interstitial H in amorphous In2O3 (in cells of 150 atoms), model 6 (150 atoms/cell) by r²SCAN (remark: a learned potential made the glass; the activation energy is too high, to judge by measurements on In-Ga-Zn oxides) → long-range migration barrier from the deepest site (charge +1) 1.48 eV